DFT results

Task: estimate the DFT (r2SCAN) result for an interfacial Si dangling bond with two Si and one O neighbours at SiO<sub>2</sub> on Si<sub>0.75</sub>Ge<sub>0.25</sub>(001) coherently strained to Si (0.7 Å into the Si0.75Ge0.25 from interface 2, total charge +1, reaction: Si-H → bare Si + H on a nearby anion) (remark: one path at one site in one model; the end is hardly a minimum; the same calculation in HSE06 missed its lab check).
Answer: energy of the final state relative to the neutral passivated site alone and a hole at the valence-band edge of Si<sub>0.75</sub>Ge<sub>0.25</sub> 2.13 eV